DFT results

Calculations on ordered Mg0.25Cd0.25Zn0.5O (I-42m, No. 121) with GGA-PBEsol yield a harmonic average of the effective mass of holes over crystal directions of 0.537 m_e, a Voigt–Reuss–Hill shear modulus of 32.85 GPa, an E_Hill of 90.76 GPa, an elastic constant C11 of 153.1 GPa and an elastic constant C12 of 119.2 GPa.
Calculations on Ba4CaSc3Sb4 (I-42m, No. 121) with r2SCAN meta-GGA yield a formation energy from the elements of -0.93 eV/atom.
With optB88-vdW, we obtain for NaAl2S3I (Cm) (remark: doubtful) an electron effective mass of 0.41 m_e.
With optPBE-vdW, we obtain for LaPtBN (P4/nmm, No. 129) a formation energy from the elements of -1.19 eV/atom.
With SevenNet-l3i5 (machine-learned potential), we obtain for Ti2IrAl2 (P-1, No. 2) (remark: doubtful: it relaxed to a cell whose proportions differ from the given one's by over 8%) a frequency of the highest optical mode at Γ in the computed cell of 414.2 cm⁻¹.
With GGA-PBEsol, we obtain for Mg4NbPN6 (Cm, No. 8) (remark: without LO-TO splitting) a top zone-centre optical mode of 917 cm⁻¹.
Calculations on Al3BN3P (P3m1) (on the lattice of Ga3BN3P) with r2SCAN meta-GGA yield a mean nearest-neighbour distance of 1.867 Å and a mean first-shell distance at the Al site of 1.936 Å.
Calculations on CsK2AsO4 (I-42m, No. 121) with AM05 yield a one-third of the trace of the high-frequency dielectric tensor of 2.650, a polarization-averaged long-wavelength refractive index of 1.628 and a birefringence (ne − no) of -0.001.
With r2SCAN meta-GGA, we obtain for MgPd2Cd (Fm-3m) (on the lattice of MgPd2Cu) a D(E) averaged from about 0.2 eV below to about 0.2 eV above EF of 0.358 states/eV per atom, an average vF of 8.642 10⁵ m/s, an orientationally averaged unscreened plasma frequency of 7.792 eV and an orientation-averaged ρλ product of 8.273 10⁻¹⁶ Ω m².
Calculations on TiSi2C3 (P63mc, No. 186) with HSE06 hybrid DFT yield a calculated energy band gap of 1.88 eV.
With GGA-PBEsol, we obtain for Ti2NiAg (P4/mmm, No. 123) a K0 of 142 GPa.
With GGA-PBEsol, we obtain for NaBHfO4 (I-4) a volume of 13.7 Å³/atom.